Computed values

Ru diffusing interstitially in zinc-blende indium phosphide (q = 0, unpaired electrons: 2) was studied in r²SCAN, where its barrier to long-range migration in three dimensions equals 0.50 eV.
Within r²SCAN, pyrite iridium oxide (100) (O termination above Ir) is found to have a direction-averaged surface stress (tensile positive) of -0.1 N/m.